DFT results

Formula; Symmetry; Theory; Result; measured
tetragonal CuPr2Sb4; No. 115; r2SCAN+rVV10; "ρ_calc 7.34 g cm⁻³; formation energy ΔEcp relative to the most competing phases -3 meV/atom; Fermi-level density of states 0.30 per eV per atom"; -
Li3Sb; Pm-3n; DFT (PBE); "ρ_calc 3.30 g cm⁻³; formation energy ΔEcp relative to the most competing phases 25 meV/atom; cohesive energy 2.50 eV atom⁻¹"; Li3Sb (phase not stated): density 3.2 g/cm³ (290 K)